DFT results

clean Si(001)-(2×1) under +3.0% biaxial strain, neutral Al atom on Si's site, surface cell area 2.51 nm² / r2SCAN+rVV10 (remark: a bare dimer is flat rather than buckled in some state; on this stretched face a flat dimer may be lower; the reference has a trapped carrier, so it depends on that one's depth) / avg. Al-host bond length (Al in atomic layer 2): 2.49 Å / average bond length between an Al atom in the sixth atomic layer and its host neighbors: 2.45 Å